Computed values

Formula, Symmetry, Case, Functional, Remark, Result, experiment
BiSbSe3, -, "neutral Sb vacancy in a sheet, 35-atom cell", WC, -, work function 5.70 eV, -
Cu2ZrHfSi4, P4mm, "substitutional Ga impurity at the Si site (site 1 of 3), 1 in 16", PBE, -, lattice constant a 3.712 Å; unit-cell edge length c 9.026 Å; average bond length at the dopant site (4 nearest neighbors) 2.500 Å; volume change per atom 0.578 %, -
CuCoHf2, P4/mmm, "neutral Hf-on-Co antisite, 32-atom cell, from the pure elements", PBEsol, -, E_form 2.23 eV, -
CuNiIrRu, Pmm2, -, PBE, -, ΔHf 0.07 eV atom⁻¹, -
BiSbSe2Te, C2/m, "2D sheet, 2 layers", optB86b-vdW, -, conduction band minimum below the vacuum level 4.90 eV, -
MoTaS2Se2, P3m1, "substitutional Sc impurity at the Ta site, 1 in 4", LDA, -, density of states N(E) averaged over approximately EF ± 0.4 eV 0.282 states/eV per atom, -
ordered Sc0.625Al0.375N, Cmm2, "neutral missing Al atom (site 1 of 2), 32-atom cell, from the pure elements", PBEsol, -, E_form 8.00 eV, -
Ti2CN(10-10) surface, P-3m1, 10.4 Å film, PBE, -, mean nearest-neighbor separation 2.099 Å; distance between the top and bottom atomic planes of the slab 8.956 Å; min. internuclear distance 2.050 Å, -
AgInTe2, I-42d, "(110) surface, 4.6 Å film", PBEsol, doubtful: it includes the strain energy of another functional's geometry, E_surf 0.27 J/m², -
CuNiCo(110) surface, I4mm, 7.1 Å film, PBE, -, E_surf 2.03 J/m², -
YLa3O6(11-20) surface, P3m1, 3.8 Å film, r²SCANh, -, conduction band minimum below the vacuum level 0.90 eV, -
MoSeTe, R3m, -, r²SCAN+D3(BJ), -, orientationally averaged effective hole mass (harmonic average) 1.063 m_0, -
Ga4Tl3RbSe4Te4, C222, -, rSCAN, doubtful: it includes the strain energy of another functional's geometry, ΔHf -0.64 eV atom⁻¹, -
In3P2As, I-4m2, "(100) surface, 6.4 Å film", PBE, -, E_surf 0.57 J/m², -
YTaO4, P2/c, "(010) surface, 10.7 Å film", MACE-MPA-0 (machine-learned potential), -, E_surf 0.60 J/m², -
CuPt-ordered In0.5Ga0.5As(11-20) surface, R3m, 8.4 Å film, TPSS, -, "theoretical direct gap Eg,dir 1.037 eV", "bulk In0.5Ga0.5As (alloy, F-43m): band gap 0.81 eV"
VNb, Pm-3m, -, PET-OMat-S (machine-learned potential), -, atomic volume 16.0 Å^3/atom, -
SnGeSi, P-3m1, "substitutional P impurity at the Si site, 1 in 8", PBEsol, -, density of states N(E) averaged over approximately EF ± 0.4 eV 0.155 states/eV per atom, -
Hf2TiS6, C2/m, "sheet, 2 layers", HSE06, -, "theoretical direct gap Eg,dir 1.431 eV", -
beta-cristobalite SiO2, I-42d, "(110) surface, 10.6 Å film", r²SCAN+D4, -, VBM depth below vacuum 8.45 eV, SiO2 (amorphous): ionisation energy 9.4 eV
ordered Hf0.5Zr0.5C(110) surface, P4/mmm, 7.0 Å film, r2SCAN, -, density of states N(E) averaged over approximately EF ± 0.2 eV 0.152 states/eV per atom, -
AlNbHfC, P-3m1, "neutral Hf-on-Nb antisite, 32-atom cell, from the pure elements", r2SCAN, -, E_form -0.43 eV, -
Sn2AuCu2Ag, I4mm, -, PET-MAD-S 1.6 (machine-learned potential), -, K0 84 GPa, -
chalcopyrite CdGeAs2, I-42d, -, r2SCAN, -, atomic volume 25.3 Å^3/atom, -